Computed values

crystal  case  functional  remark  result
the reaction HCOOH* → CHOH* + O* on Ru(10-15) precovered with 2.2 tmm per nm²  1.35 nm² cell, tmm: trimethylenemethane  optB88-vdW//rev-vdW-DF2  the same calculation in rev-vdW-DF2 missed its lab check on clean surfaces' barriers; the layer has a lower arrangement that the search missed; counts from the reactant's rearranged layer; the search may have missed a lower arrangement of the layer; any barrier to entering the layer is left out  energy of the transition state relative to the gas-phase reactant -0.55 eV
the reaction Mo((CH3)3CN)2Cl2* → Mo(CH3C(CH2)(CH3)N)((CH3)3CN)Cl2* + H* on Mo(110) precovered with 6.8 Cl per nm²  1.75 nm² cell  optB88-vdW//rev-vdW-DF2  the same calculation in rev-vdW-DF2 missed its lab check on clean surfaces' barriers  energy of the transition state relative to the gas-phase reactant -0.98 eV; energy of the transition state less that on the clean surface, both relative to the gas 3.75 eV
decomposition of surface-bound RhCl(CO)₂ to surface-bound Rh(CO)₂ and Cl on Rh(111) with 11.9 coadsorbed Al atoms per nm²  slab area 1.01 × 10⁻¹⁴ cm² per cell  optB88-vdW//rev-vdW-DF2  the same calculation in rev-vdW-DF2 missed its lab check on clean surfaces' barriers; the search may have missed a lower arrangement of the layer  energy of the transition state relative to the gas-phase reactant -4.17 eV; energy of the transition state less that on the clean surface, both relative to the gas -0.87 eV
surface reaction CH₃OH* → CH₂OH* + H* over Ir(111) in the presence of 1.9 adsorbed acac groups per nm²  1.61 nm² cell, acac: acetylacetonate  RPBE//rev-vdW-DF2  any barrier to entering the layer is left out  energy of the transition state relative to the gas-phase reactant 0.68 eV